Computed values

Crystal	Symmetry	Theory	Result
HfPt7	Fm-3m	HSE06	ΔE_f -0.60 eV per atom
ZrCaP	P4/nmm	GGA-PBEsol	stiffness matrix element C33 134.5 GPa; stiffness matrix element C44 47.93 GPa; isotropically averaged Drude plasma energy 3.032 eV; ab-plane unscreened plasma frequency 3.651 eV; intraband plasma energy for polarisation parallel to the c axis 0.954 eV; ⟨ρλ⟩ (orientational average) 27.45 10⁻¹⁶ Ω m²
Mo2LaSi2C	P4/mmm	r²SCAN	density of states within about 0.2 eV of the Fermi energy 0.443 states/eV per atom; isotropically averaged Drude plasma energy 3.776 eV; ab-plane unscreened plasma frequency 3.910 eV; intraband plasma energy for polarisation parallel to the c axis 3.492 eV; ⟨ρλ⟩ (orientational average) 15.93 10⁻¹⁶ Ω m²; (ρλ)_ab 15.33 10⁻¹⁶ Ω m²
Al4In3As7	R3m	HSE06	theoretical VBM–CBM gap 1.47 eV